First-principles data

## tetragonal barium strontium telluride (BaSrTe2) (No. 123)
r2SCAN+D3(BJ) results
mean electronic relative permittivity: 5.384
long-wavelength refractive index (mean over directions): 2.320
birefringence (extraordinary less ordinary index): -0.001

## CsRb3Br3I (Amm2)
DFT-r2SCAN results
mean electronic relative permittivity: 2.480
long-wavelength refractive index (mean over directions): 1.575

## monoclinic KRbMg3GeP4 (No. 3)
EV93 results
mean electronic relative permittivity: 5.793
long-wavelength refractive index (mean over directions): 2.407

## tetragonal TlInSeCl6 (No. 82), -0.8% uniaxial strain along [001]
DFT-r2SCAN results
mean electronic relative permittivity: 4.522
long-wavelength refractive index (mean over directions): 2.127

## hexagonal Mg6SeS5 (No. 189)
HLE16 results
mean electronic relative permittivity: 4.674
long-wavelength refractive index (mean over directions): 2.162
birefringence (extraordinary less ordinary index): -0.013

## tetragonal lithium magnesium gallium sulfide (LiMg2GaS4) (No. 121)
SG4 results
mean electronic relative permittivity: 4.476
long-wavelength refractive index (mean over directions): 2.116
birefringence (extraordinary less ordinary index): 0.037

## Rb3KPo2 (P-4m2)
DFT-r2SCAN results
mean electronic relative permittivity: 3.516
long-wavelength refractive index (mean over directions): 1.875

## LiNbO3-type ZnSnO3 (R3c), +3% uniaxial strain along [1-100]
DFT-PBEsol results
remark: doubtful
mean electronic relative permittivity: 5.053
long-wavelength refractive index (mean over directions): 2.248

## NaAgF2 (C2/m)
DFT-PBEsol results
mean electronic relative permittivity: 3.258
long-wavelength refractive index (mean over directions): 1.805

## monoclinic potassium magnesium copper sulfide (KMgCuS2) (No. 13), +3% shear strain between [001] and [010]
DFT-PBEsol results
mean electronic relative permittivity: 4.480
long-wavelength refractive index (mean over directions): 2.117

## trigonal cadmium zinc selenide (CdZn5Se6) (No. 156), on the lattice of MgZn5Se6
SOGGA results
remark: doubtful
mean electronic relative permittivity: 7.511
long-wavelength refractive index (mean over directions): 2.741

## Y2TeH4 (R-3m)
DFT-PBEsol results
remark: doubtful
mean electronic relative permittivity: 10.16
long-wavelength refractive index (mean over directions): 3.187

## orthorhombic Zr3TiN4O2 (No. 38)
DFT-PBEsol results
remark: doubtful: it relaxed to a cell whose proportions differ from the given one's by over 8%
mean electronic relative permittivity: 6.561
long-wavelength refractive index (mean over directions): 2.561

## RbNaTe (P4/nmm)
DFT-PBEsol results
mean electronic relative permittivity: 4.342
long-wavelength refractive index (mean over directions): 2.084

## orthorhombic potassium tantalum niobium oxide (K2TaNbO6) (No. 44), -2% biaxial strain in the (010) plane
DFT-PBEsol results
remark: doubtful: the cell's symmetry or starting geometry may have kept it from a lower structure
mean electronic relative permittivity: 5.856

## LiCaScF6 (P-6)
DFT (LDA) results
mean electronic relative permittivity: 2.640
long-wavelength refractive index (mean over directions): 1.625
birefringence (extraordinary less ordinary index): 0.045